PBEsol run on Rb2TiBr4I2 (C2/m), (001)-oriented surface, t_film = 12.4 Å finished: surface energy σ = 0.06 J m⁻²
r2SCAN+SOC run on La2Rh3ZnP4 (P-4m2), Mg_{Zn} center, on 1 of 4 sublattice sites finished: energy of substitution = -0.58 eV
r2SCAN run on Sr6ZnBi2 (P31m), neutral Sr vacancy (4-fold site), 27-atom cell finished: avg. 1NN radial relaxation around the defect (+ outward, − inward) = 0.143 Å, maximum atomic displacement in the host lattice = 0.652 Å
PET-MAD-S 1.6 (machine-learned potential) run on YScN2 (C2/m) finished: lowest optical phonon frequency at Γ (imaginary shown as negative) = 137.0 cm⁻¹
OFR2 run on Ge10Si5C (Pm), V_{Ge}^{0} center (site 6 of 10), 64 atoms per supercell finished: density of states within about 0.4 eV of the Fermi energy = 0.131 states/eV per atom
AM05 run on La3GeS2 (P-3m1) finished: density of states within about 0.4 eV of the Fermi energy = 0.559 states/eV per atom
PBEsol+D3(BJ) run on LiO2 (Pbca), (001)-oriented surface, t_film = 11.0 Å (remark: doubtful: it includes the strain energy of another functional's geometry) finished: surface energy σ = 0.64 J m⁻²
MS-B86bl run on TiAl (P3m1), Al_{Ti}^{0} center (site 5 of 5), in the aluminum-rich limit, using a cell of 40 atoms (remark: doubtful: it includes the strain energy of another functional's geometry) finished: E_f = -0.05 eV
HSE06 run on Ti5Nb2C6N (P1) finished: density of states within about 0.4 eV of the Fermi energy = 0.221 states/eV per atom
SevenNet-0 (machine-learned potential) run on InGa3PAs3 (Pmm2), Si_{Ga} center (next to 3 As and 1 P), on 1 of 12 sublattice sites finished: energy of substitution = 0.60 eV
PBEsol run on Ga2AlP3 (C2) finished: formation enthalpy = -0.46 eV atom⁻¹
r2SCAN run on GaAlP2 (P3m1), V_{Al}^{0} center, pure-element reservoirs, 36-atom supercell finished: E_f = 5.39 eV
HSE06 run on Al5As3Sb2 (R3m) finished: computed largest spacing between adjacent energy levels near the Fermi level = 1.326 eV, computed occupied-unoccupied gap = 1.326 eV
vdW-DF3-opt2 run on InSiTeS2, two-dimensional structure finished: valence band maximum below the vacuum level = 6.00 eV
PBEsol run on Rb2NaP (P6_3/mmc), (10-10)-oriented surface, t_film = 18.2 Å finished: surface energy σ = 0.43 J m⁻²
r2SCAN run on LaCoAl (P21/c), (010) surface, 8.8 Å film finished: vacuum work function = 3.22 eV
PBEsol run on AuAg3 (C2/m), V_{Ag}^{0} center (next to 8 Ag and 4 Au), in the silver-rich limit, using a cell of 36 atoms finished: E_f = 0.97 eV
HSE06 run on MgLuAlO4 (R3m), (11-20)-oriented surface, t_film = 6.7 Å finished: valence band maximum below the vacuum level = 6.56 eV
LDA run on Mg3Zn4O7 (C2/m), V_{Zn}^{0} center (site 1 of 2), pure-element reservoirs, 42-atom supercell (remark: doubtful: it includes the strain energy of another functional's geometry) finished: E_f = 4.74 eV
PBEsol run on BaPtAl2 (Cmcm) (remark: without LO-TO splitting) finished: ω_max(Γ) = 337 cm⁻¹
SevenNet-0 (machine-learned potential) run on Nb6FeAs2 (P-62m) finished: volume = 16.6 Å3/atom
r2SCAN run on AgIn (P6/mmm), Au_{Ag} center, on 1 of 18 sublattice sites finished: energy of substitution = -0.40 eV
PBEsol run on Ca4N2BrI (R-3m), (11-20) surface, 5.6 Å film finished: conduction band minimum below the vacuum level = 2.44 eV
r2SCAN run on Hf2Ir (I4/mcm) finished: density of states within about 0.4 eV of the Fermi energy = 0.831 states/eV per atom
HSE06 run on Ga2AlBAs4 (Cm) finished: formation enthalpy = -0.29 eV atom⁻¹
r2SCAN run on Rb2KTcO4 (I-4), (100) surface, 15.8 Å film finished: conduction band minimum below the vacuum level = 2.42 eV
SevenNet-0 (machine-learned potential) run on Hf3SiC (Cmcm), neutral O interstitial, 30-atom cell, from the pure elements finished: E_f = -4.13 eV
r2SCAN run on Sc9Al3N2 (P-3m1), V_{N}^{0} center, 28 atoms per supercell finished: avg. 1NN radial relaxation around the defect (+ outward, − inward) = 0.041 Å, maximum atomic displacement in the host lattice = 0.044 Å
r2SCAN run on SrZn2In (R3m), (11-20)-oriented surface, t_film = 8.8 Å finished: avg. NN distance rNN = 2.786 Å, film thickness measured between the outermost atomic centers = 6.816 Å, separation of the closest pair of atoms = 2.494 Å
BEEF-vdW run on La3Ni3Ge2 (Cmcm), (010)-oriented surface, t_film = 10.3 Å finished: vacuum work function = 2.61 eV
PBEsol run on Sr3BeN2O (P4/mmm), (110)-oriented surface, t_film = 13.2 Å finished: surface energy σ = 0.59 J m⁻²
PET-OMat-S (machine-learned potential) run on Zr2NiCu (P2_1/m), (001)-oriented surface, t_film = 17.8 Å finished: surface energy σ = 1.80 J m⁻²